{"formula": "an O vacancy near the interface of amorphous Al2O3 on β-Ga2O3(-201)", "case": "6.0 Å into the β-Ga2O3 from interface 1, at a site bonded to 4 Ga", "xc": "HSE", "remark": "one site in one model; a metastable level; this method missed its lab check", "(+1/0) charge transition level above the VBM of amorphous Al2O3 [eV]": 2.15, "thermodynamic transition level (+1/0), energy below the conduction band minimum of amorphous Al2O3 [eV]": 3.29}
{"formula": "a-InZnO (In:Zn = 2:1)", "case": "O atom (bonded to 2 In and 2 Zn; 2.06 Å from the defect) at interstitial H (charge -1; as a hydroxyl; nearest metals In at 2.4 Å, In at 2.6 Å, Zn at 2.7 Å, Zn at 2.7 Å and In at 2.8 Å)", "xc": "r²SCAN", "remark": "not checked against measurements; a learned potential made the glass; it may ionize in a larger cell; metals trap two of the electrons, and in HSE06 such forms are almost never as stable as charge +1; without the cell's charged background, about 0.2 eV higher per unit of positive charge; with the core hole its sign may differ", "ΔE_B(O 1s, initial state) with respect to the pristine-film O average [eV]": -0.01, "initial-state contribution to the O 1s binding energy shift, referenced to the same atom with no defect present [eV]": -0.01}
{"formula": "F on O's site in amorphous Ga-Zn oxide (Ga:Zn = 2:1)", "case": "at an O site originally bonded to Ga at 1.83 Å, Ga at 1.84 Å, Zn at 2.02 Å, Fermi level at the conduction band minimum, against ½F2 and ½O2", "xc": "HSE06 (relaxed in HSE06)", "remark": "a learned potential made the glass; not checked against measurements; one site in one model", "E_form, charge state +1 [eV]": -0.10, "E_form, charge state -1 [eV]": 1.00}
{"formula": "bare monoclinic-phase ZrO2 (-111) substrate", "case": "F atom (in F3S; bonded to S) of reacted SF4 (split into F3S (on O and Zr) and F (on Zr)), surface concentration Γ = 0.75 nm⁻²", "xc": "r2SCAN on r2SCAN+rVV10 geometries", "remark": "other products may be lower", "Bader atomic charge q(F) in the electronic ground state [e]": -0.66, "final-state Bader charge of F, including the core-hole charge [e]": 0.04, "gain in QTAIM electron population of the adsorbate due to the core hole (exaggerates the charge transfer)": 0.37}
{"formula": "a shorted capacitor of monoclinic (P21/c) HfO2 (001) between Rh(110) electrodes", "case": "8 cation planes thick, clamped to the polar phase's lattice, twofold axis a along the polar phase's long axis, fcc Rh strained to fit the film, abrupt single-domain model", "xc": "r2SCAN+rVV10", "remark": "the same calculation in HSE06 missed its lab check", "electron barrier height averaged over both interfaces [eV]": 1.72, "valence band offset to the electrode Fermi level, averaged over both interfaces [eV]": 2.90}
{"formula": "Ruddlesden-Popper Sr4Ti3O10 with 1 Ba for Sr in 2 formula units", "case": "stress-free, space group Amm2, the ideal Ruddlesden-Popper cell's axes a ≤ b", "xc": "PBEsol on r2SCAN+rVV10 geometries", "remark": "this method missed its lab check", "high-frequency dielectric constant along a": 5.80, "high-frequency relative permittivity ε_∞ in the b direction": 5.80, "high-frequency dielectric constant along c": 5.54}
{"formula": "amorphous In-Ga-Zn-O (In:Ga:Zn = 5:1:3)", "case": "Ga atom (bonded to 4 O; 3.57 Å from the defect) at an O vacancy with one H 2.5 Å away (charge -1; as H on metal; the missing O was bonded to 2 In, 1 Ga and 1 Zn; the metals nearest to the vacant site are In at 1.8 Å, In at 1.9 Å, In at 2.7 Å, In at 3.3 Å and Ga at 3.6 Å)", "xc": "r²SCAN", "remark": "not checked against measurements; a learned potential made the glass; it may ionize in a larger cell; metals trap two of the electrons, and in HSE06 such forms are almost never as stable as charge +1; without the cell's charged background, about 0.2 eV higher per unit of positive charge; with the core hole its sign may differ", "ΔE_B(Ga 1s, initial state) with respect to the pristine-film Ga average [eV]": -0.22, "initial-state contribution to the Ga 1s binding energy shift, referenced to the same atom with no defect present [eV]": -0.08}
{"formula": "α-quartz SiO2(0001) with 9.7 F per nm²", "case": "etch step (*O)2SiF2 + HF(g) + H2O(g) → (*O)SiF3 + *OH + H2O(g) (HF breaking the Si-O back bond, with H2O as the proton's relay), 1.44 nm² cell", "xc": "HSE06-D3(BJ)//r2SCAN+rVV10 with a ωB97M-V cluster correction", "remark": "not checked against measurements; a better way to the gas may need less; a state may be no true minimum", "E_des of the gaseous product [eV]": 0.56}
{"formula": "F2 adsorption on chlorinated rutile-phase TiO2(110) (2.6 Cl_t and 2.6 Cl_br per nm²)", "case": "non-dissociative adsorption, θ = 0.87 nm⁻²", "xc": "r2SCAN+rVV10", "remark": "at best metastable, as a reacted form is lower in r2SCAN+rVV10", "Bader charge on the adsorbate (net, positive for electron loss) [e]": -0.09, "E_vac(after adsorption) − E_vac(before adsorption) [eV]": -0.04}
{"formula": "3C-SiC", "case": "nickel substitutional on silicon (Ni(Si)), 3C polytype, charge +1, spin 1/2, about C3v symmetry, nucleus: Si with 4 C at 1.87 to 1.89 Å, 3.13 Å from the atom with the most spin, mean of 3 alike", "xc": "DD-PBE0 on HSE06 geometries", "Voronoi atomic spin population ρ [electrons]": 0.013}
{"formula": "free-standing ZrO2 slab (parent phase: polar orthorhombic Pca21, orientation: (100), cation layers: 6)", "case": "polar axis c, 1×2 cell, bare, 2 Dy for Zr and 1 O vacancy per 51 Å² cell, dopants in the middle layers", "xc": "one-shot HSE06 on r2SCAN+rVV10 orbitals and geometries", "remark": "not checked against measurements; the doped film is only metastable; includes a rearrangement of a face", "E_sol(Dy) per Dy, bixbyite Dy2O3 absorbed, monoclinic ZrO2 expelled [eV per Dy]": 0.588}
{"formula": "H/Si(100)-(2×1) at 1 ML coverage (one H on each dimerized Si)", "case": "band of the C-N stretch of N bonded to C and Mo (mixed with the rock of CH3 bonded to C; skeletal bend at C bonded to three C and N; the 2nd highest in wavenumber of 3 such; one mode per cell) at the reacting site after the step Si-H* + Mo(NtBu)2(NMe2)2 → Si-Mo(NtBu)2(NMe2)* + HNMe2, simulation cell of 1.2 nm²", "xc": "r2SCAN+rVV10", "remark": "not checked against measurements; the product may have lower forms", "out-of-plane IR intensity per cell [km/mol]": 0.0}
{"formula": "gaseous PtBr", "case": "name: platinum monobromide", "xc": "G0W0@ωB97X-D3(BJ)//ωB97X-D3(BJ)", "remark": "not checked against measurements", "binding energy of occupied level 1, counted from the highest, with levels of like energy grouped [eV]": 9.3, "binding energy of occupied level 2, counted from the highest, with levels of like energy grouped [eV]": 9.6, "binding energy of occupied level 3, counted from the highest, with levels of like energy grouped [eV]": 10.0, "binding energy of occupied level 4, counted from the highest, with levels of like energy grouped [eV]": 10.4, "binding energy of occupied level 5, counted from the highest, with levels of like energy grouped [eV]": 11.6, "binding energy of occupied level 6, counted from the highest, with levels of like energy grouped [eV]": 12.3}
{"formula": "interstitial C near the interface of Al2O3 on 4H-SiC(0001)", "case": "0.6 Å into the amorphous Al2O3 from interface 2, the C face, (000-1), of 4H-SiC against Al2O3, bonded to 1 C + 1 O at charge +2, bonded to 1 Al + 1 C + 1 O at charge -4", "xc": "HSE", "remark": "one site in one model", "total spin magnetisation in charge state -2 [μB]": 0.00, "nearest-neighbour distance of the C atom (C–O), q = -2 [angstrom]": 1.274, "IAO partial charge on C (charge state -2) [e]": 0.09}
{"formula": "the reaction Rh(Me-amd)(CO)2* → Rh(CO)2* + Me-amd* on Rh(111) precovered with 23.5 B per nm²", "case": "1.57 nm² cell, Me-amd: N,N'-dimethylacetamidinate", "xc": "RPBE//rev-vdW-DF2", "remark": "the layer has a lower arrangement that the search missed; the surface itself rearranges; the search may have missed a lower arrangement of the layer; DFT didn't follow the whole path; it binds differently on the clean surface; the top lies below the separated reactants or products", "E_TS(covered) − E_TS(clean), both relative to the gas phase [eV]": 0.60}
{"formula": "Ga(C2H4)(C2H5)2 + HBr abstraction channel of the gas-phase Br + Ga(C2H5)3 reaction", "xc": "transition-state theory with Eckart tunneling on r2SCAN-D4//ωB97X-D3(BJ)", "remark": "the pair may be trapped as a complex", "log10 of the bimolecular rate constant in cm³/(molecule·s) at 100 °C (high-pressure limit)": -9.7, "log10 of the bimolecular rate constant in cm³/(molecule·s) at 200 °C (high-pressure limit)": -9.9, "log10 of the bimolecular rate constant in cm³/(molecule·s) at 300 °C (high-pressure limit)": -10.1, "log10 of the bimolecular rate constant in cm³/(molecule·s) at 400 °C (high-pressure limit)": -10.3}
{"formula": "a-GeS2", "case": "reaction Ge-S + HCl → Ge-Cl + H-S of one molecule with one Ge-S bond, for one representative 2.27 Å Ge–S bond, attacked Ge coordinated by 4 S, leaving S by 2 Ge, Ge–S–Ge angle 82°", "xc": "transition-state theory on r2SCAN+rVV10", "remark": "not checked against measurements; a learned potential made the glass; a higher saddle may lie on the way; no tunnelling or back reaction", "log10 of the attempt frequency in s⁻¹ at 25 °C, including the zero-point energy factor": 12.3, "log10 of the reaction rate constant k in s⁻¹ at 400 °C, starting from the molecular precursor state beside the bond": 3.2, "log10(r/s⁻¹) for the per-bond rate r at 400 °C and an equilibrium gas pressure of 1 bar": -1.2, "log10 of the attempt frequency in s⁻¹ at 400 °C, including the zero-point energy factor": 12.4, "log10 of the reaction rate constant k in s⁻¹ at 900 °C, starting from the molecular precursor state beside the bond": 7.1, "log10(r/s⁻¹) for the per-bond rate r at 900 °C and an equilibrium gas pressure of 1 bar": 1.9}
{"formula": "arsenic-vacancy–fluorine complex near the interface of Al2O3-capped cation-terminated In0.5Ga0.5As(001)", "case": "4.9 Å below interface 1 on the In0.5Ga0.5As side, top Al2O3/cation-terminated In0.5Ga0.5As(001) interface", "xc": "r²SCAN", "remark": "one site in one model; includes a wider rearrangement of the stack; the same calculation in HSE06 missed its lab check", "E(+2/0) − E_V, with E_V of In0.5Ga0.5As [eV]": 0.16}
{"formula": "Ir (iridium)", "sg": "Fm-3m", "case": "Cl-O pair (Cl off-centre on a vacant Ir site and O off-centre on a vacant Ir site), 108 sites, Cl–O distance 2.69 Å, site-to-site distance 2.72 Å, zero shared host neighbours, Cl 4-fold and O 3-fold coordinated by Ir", "xc": "RPBE on rescaled r2SCAN geometries", "remark": "the same calculation in r2SCAN missed its lab check on indium's pairs in Cu and Ag; may include binding to the vacancies beside the guests; the interaction reaches far, so further shells and periodic images may matter", "E_b (positive if bound) [eV]": 1.717}
{"formula": "amorphous In2O3", "case": "O atom (of those within 4 Å) whose 1s level changes most at an O vacancy (charge 0)", "xc": "LAK with a full core hole on r2SCAN geometries", "remark": "such values missed their lab check; a learned potential made the glass; most sites may ionize in a larger cell; some sites aren't minima in HSE06; some sites include a lasting rearrangement of the glass", "center of gravity of the O K-edge absorption from 528 to 548 eV (mean of 21 sites, 1 eV broadening, energy scale calibrated to the measured ZnO peak) [eV]": 538.14, "lowest of 21 site-resolved oxygen K-edge absorption centroids (taken from 528 to 548 eV, spectra broadened by 1 eV and calibrated to the experimental ZnO peak) [eV]": 537.61, "O K-edge XANES centroid energy (max. of 21 sites, range 528–548 eV, broadening 1 eV, calibrated to the expt. ZnO peak) [eV]": 538.62, "site-to-site variation (1σ) in the O K-edge XAS centroid energy across 21 sites [eV]": 0.25, "normalized first moment of the O K-edge absorption spectrum over 528–548 eV (1 eV broadening, calibrated to the measured ZnO peak, 8-site average for O bound to 3 In) [eV]": 538.18, "normalized first moment of the O K-edge absorption spectrum over 528–548 eV (1 eV broadening, calibrated to the measured ZnO peak, 13-site average for O bound to 4 In) [eV]": 538.11}
{"formula": "amorphous In-Ga-Zn oxide (In:Ga:Zn = 1:2:1)", "case": "O atom (bonded to 1 In, 1 Ga and 1 Zn; 2.12 Å from the defect) at interstitial H (charge -1; as a hydroxyl; nearest metals Ga at 2.4 Å, Ga at 2.4 Å, In at 2.8 Å, Ga at 2.9 Å and Ga at 3.0 Å)", "xc": "r²SCAN", "remark": "such values missed their lab check; a learned potential made the glass; it may ionize in a larger cell; metals trap two of the electrons, and in HSE06 such forms are almost never as stable as charge +1; includes a lasting rearrangement of the glass", "oxygen-17 quadrupolar coupling C_Q [MHz]": -3.17, "electric-field-gradient (EFG) asymmetry η": 0.26}
{"formula": "a-InZnO (In:Zn = 1:3)", "case": "O atom (neighbours Zn at 2.00 Å (which has 4 O), Zn at 2.00 Å (4 O), Zn at 2.09 Å (4 O), In at 2.16 Å (5 O); 3.21 Å from the defect) at an O vacancy (charge 0; the missing O was bonded to 2 In and 2 Zn; nearest metals In at 1.5 Å, In at 2.0 Å, Zn at 2.5 Å, Zn at 2.9 Å and Zn at 3.0 Å)", "xc": "HSE06 ΔSCF on r2SCAN geometries", "remark": "not checked against measurements; a learned potential made the glass; includes a lasting rearrangement of the glass", "O 1s core-level binding energy shift relative to the O average in the defect-free film [eV]": 0.83}
{"formula": "alpha-Al2O3", "sg": "#167", "case": "defect pair of an oxygen monovacancy and a gallium substitutional on aluminum (V(O)–Ga(Al)), charge -2, atom: O with 3 Al at 1.82 to 1.90 Å and 1 Ga at 2.15 Å, 1.9 Å from the defect", "xc": "r2SCAN ΔSCF", "remark": "such values missed their lab check", "O 1s core-electron binding energy shift (ΔCEBE) relative to the pristine lattice [eV]": -1.44, "O 1s initial-state CLS vs. defect-free bulk [eV]": -1.05, "final-state contribution to the O 1s core-level shift relative to the perfect crystal [eV]": -0.39}
{"formula": "PF* → F* + P* on Al-terminated Ni2Al3(10-11)", "xc": "RPBE//rev-vdW-DF2", "E_TS − E_IS, with the adsorbed reactant as initial state [eV]": 0.46}